- TiAu<sub>4</sub> (No. 62), -0.75% equibiaxial strain in (001): SG4 calculated E<sub>gap</sub> 0.00 eV